First-principles data

| Crystal | Space group | Theory | S-wave velocity of the polycrystalline material [km s⁻¹] | θ$_{D}$ from the mean sound velocity [K] |
|---|---|---|---|---|
| Hf2 Se1 Zr1 | Cmcm | PBEsol | 2.292 | 282.5 |
| Be1 S3 Zn2 | Imm2 | PBEsol | 3.365 | 431.1 |
| Ba3 O9 Ta2 Ti1 | P-3m1 | SevenNet-0 (machine-learned potential) | 3.215 | 443.6 |
| ZnHg2Te3 | Cmc21 | MACE-MPA-0+D3(BJ) (machine-learned potential) | 1.408 | 147.3 |
| Ba1 Pd1 S1 Se1 | P2$_{1}$/m | optPBE-vdW | 1.756 | 193.7 |
| As4 Bi1 Ga8 P2 Sb1 | I-42m | GFN1-xTB (tight binding) | 2.236 | 252.1 |
| As6 P6 Ru4 Y1 | R-3 | SevenNet-l3i5 (machine-learned potential) | 2.446 | 319.7 |
| Ag1 Cu1 Na1 P1 S4 | I-4 | BEEF-vdW | 1.970 | 238.2 |
| Be2 Pb1 Sb4 Sn1 | I-4 | PET-OMAD-S (machine-learned potential) | 1.956 | 214.0 |
| Ca12 O4 Si1 Sn3 | Im-3m | MACE-MPA-0 (machine-learned potential) | 3.585 | 416.1 |
| Al1 C2 Ga1 Lu2 | Pm | PBEsol | 3.221 | 430.8 |
| As1 Ga8 N2 P3 Sb2 | C2 | PET-MAD-S 1.6 (machine-learned potential) | 3.115 | 382.0 |
| S1 Se1 Te1 Zn3 | Imm2 | PBEsol | 2.318 | 271.3 |
| Ba4Ca8Al3Pb | Cm | PET-OMat-S (machine-learned potential) | 1.936 | 187.5 |
| Cu4 Ge1 Mg2 S4 Se4 Si1 | Amm2 | PET-OMAD-S+D3(BJ) (machine-learned potential) | 2.276 | 283.8 |
| Au5 Cu3 In1 | Imm2 | PET-MAD-S 1.6 (machine-learned potential) | 1.171 | 156.5 |